r2SCAN+D3(BJ) predicts that Pt3SSe2Te3 [P3m1] ([1-100] axis strained uniaxially by +2%) has a lowest optical phonon frequency at Γ (imaginary shown as negative) of 28.71 1/cm.